First-principles data

crystal; space group; theory; formation energy [eV/atom]
Pr4Fe3B6; R-3m; PBE; -0.27
vanadium niobium carbide (VNbC2); #187; PBE; -0.41
Ge2CO6; C222; PBE; -1.22
HfMoN2; P-6m2; PBEsol; -1.00